Computed values

1. the gas-phase oxygen transfer Ru(chd)(CO)2 + N2O → RuO(chd)(CO)2 + N2, chd: 1,3-cyclohexadiene: r²SCAN-D4//ωB97X-D3(BJ) (remark: the same calculation in ωB97M-V missed its lab check on transition metals' reaction enthalpies; a species has a lower, rearranged form) heat of reaction ΔH at 298 K -118.9 kJ mol⁻¹
2. reaction MoH2Cp2* → MoHCp2* + H* on Mo(110) precovered with 11.4 NH per nm², 1.75 nm² cell: rev-vdW-DF2 (remark: this method missed its lab check on clean surfaces' barriers; it binds differently on the clean surface) E_TS(covered) − E_TS(clean), both relative to the gas phase 5.22 eV
3. amorphous InGaZnO4, In atom (neighbours O at 2.14, 2.17, 2.18, 2.22, 2.28 and 2.36 Å; nearest metal Zn at 3.12 Å; 5.7 Å from the defect) at an O vacancy (charge +1; the missing O was bonded to 3 In and 1 Ga; nearest metals In at 2.0 Å, In at 2.1 Å, In at 2.4 Å, Ga at 2.4 Å and Ga at 2.9 Å): LAK on r²SCAN geometries (remark: a learned potential made the glass; this form is never the stable one in HSE06) s contribution to the local spin moment in the PAW sphere 0.002 electrons, p spin population ρ_p inside the atom's PAW sphere 0.002 electrons, local d spin magnetization in the PAW sphere 0.001 electrons
4. V_O near the a-Al2O3/a-InGaZnO4 interface, 5.1 Å into the amorphous InGaZnO4 from interface 2, at a site bonded to 2 In + 2 Zn: HSE06 (remark: one site in one model; shallow levels aren't counted; includes a wider rearrangement of the stack; a lower structure may be missing) stable charge state q for any E_F in the a-InGaZnO4 gap 2 e
5. Rh(C2H4)Cl2 adsorbed on the Al/Rh termination of RhAl(110): rev-vdW-DF2 (remark: some starts fell apart, so it may be short-lived) smallest bond length between Rh of the adsorbate and Al of the surface 2.47 Å, shortest bond from adsorbate Rh to surface Rh 2.90 Å, smallest bond length between Cl of the adsorbate and Al of the surface 2.52 Å, smallest bond length between Cl of the adsorbate and Rh of the surface 2.54 Å, longest Rh-C bond length in the adsorbate 2.22 Å, length of the C–H bond in the adsorbed state 1.09 Å
6. amorphous In2O3, H atom (of a hydroxyl; nearest O at 0.971 and 2.28 Å; its O has In at 2.17 Å (which has 5 O), In at 2.19 Å (5 O), In at 2.61 Å (6 O)) at an O vacancy holding two H (charge +2; as one H on metal and a hydroxyl; the missing O was bonded to 4 In; nearest metals In at 1.9 Å, In at 2.2 Å, In at 2.3 Å, In at 2.5 Å and In at 3.7 Å): LAK on r²SCAN geometries (remark: such values missed their lab check, which had only other elements; a learned potential made the glass) nuclear quadrupole coupling constant C_Q of ²H 0.289 MHz, η_Q 0.06
7. monoclinic HfO2(-111) hydroxylated to 2.3 bridged and 2.3 terminal OH groups/nm², O atom (bonded to C and Si) of intact adsorbed SiPh(OMe)3, coverage 0.76 per nm²: r²SCAN on r²SCAN+rVV10 geometries initial-state Bader charge of O (no core hole) -1.38 e, Bader charge of O with the core hole (hole charge included) -0.78 e, core-hole-induced increase in the adsorbate's Bader electron count (overestimates CT) 0.13
8. ZnMe2 adsorbed on Ru(0001), with a quarter layer of O in hcp hollows (2×2), coverage 0.99 per nm², intact: r²SCAN+rVV10 (remark: at best metastable, as a reacted form is lower in r2SCAN+rVV10) E_def,surf 0.05 eV, molecular deformation energy on adsorption 0.10 eV, E_int between the deformed adsorbate and surface -1.15 eV, nonlocal vdW term of the adsorption energy -0.47 eV
9. clean C54-TiSi2(001), full inhibitor layer of 3-hexyne (bound by hexyne → C6H9* + H*), 1.57 nm² cell, 2.6 molecules per nm²: r²SCAN+rVV10 (remark: the slab has a lower form) maximum gap diameter in the layer after loss of its most weakly bound molecule 4.8 Å, van der Waals footprint of the molecules as a fraction of the surface area 0.89, maximum opening diameter 1.8 Å, mean thickness of the molecular layer, from the surface to each molecule's top atom 4.3 Å
10. the gas-phase insertion NbBr5 + SiCl2 → Nb(SiBrCl2)Br4: ωB97X-D3(BJ) Nb–Br bond distance (reacting bond, first reactant) 2.45 Å, Mayer bond order of the first reactant's reacting niobium–bromine bond 1.16, Hirshfeld partial charge on the Nb atom of the first reactant 0.61 e
11. Hf adatom on free-standing graphene with a hexavacancy (one six-membered ring missing) whose 6 rim atoms are replaced by N, where it lands: r²SCAN+rVV10 Bader charge on the Hf atom 1.86 e, minimum Hf–N separation 2.16 Å
12. HfZrO4 in Pc, C on O's site next to a vacancy of O, polar orthorhombic phase, Hf and Zr in alternate (001) planes, charge -2, on the O site with 2 Hf at 2.13 to 2.25 Å and 2 Zr at 2.13 to 2.26 Å and the O site with 2 Hf at 2.12 to 2.24 Å and 2 Zr at 2.15 to 2.26 Å: r2SCAN Q_O (Bader, single atom at r = 3.9 Å from the defect centre) -1.35 e, Q_Zr (Bader, single atom at r = 4.4 Å from the defect centre) 2.65 e